{"formula": "Li₂TiSiO₅ (lithium titanium silicate)", "sg": "P4/nmm", "xc": "r²SCAN+U", "magnetic moment [μB/atom]": 0.00}